{"compound": "H_i near the SiO2/Si-strained Si0.5Ge0.5(001) interface", "system": "4.0 Å into Si0.5Ge0.5 from interface 2, Si coordination 2 (charge +1) and 1 (charge -1)", "method": "TASK", "remark": "one site in one model; its depth differs with its charge; the same calculation in HSE06 missed its lab check", "ε(+1/-1) − E_VBM, Si0.5Ge0.5 [eV]": 0.25}